## solution-phase reaction NH$_2$OH + Ge(OH)$_3$(GeH$_3$) → Ge(OH)$_3$(ONH$_2$) + GeH$_4$ (solvent: water), undissociated molecules at 1 mol/L in pure water, no explicit solvent
ωB97M-V/SMD//B3LYP-D4 results
remark: checked against only a few measurements
Gibbs energy of reaction at 25 °C: 4.5 kJ/mol
electronic energy of reaction: 9.4 kJ/mol

## solution-phase reaction S(O)$_2$(OH)(OOH) + SiF$_2$(OH)(CH$_2$SiH$_3$) → H$_2$SO$_4$ + SiF$_2$(OH)(OCH$_2$SiH$_3$) (solvent: water), undissociated molecules at 1 mol/L in pure water, no explicit solvent
DLPNO-CCSD(T)/CBS//B3LYP-D4 plus ωB97M-V/SMD solvation results
remark: checked against only a few measurements
Gibbs energy of reaction at 25 °C: -325.9 kJ/mol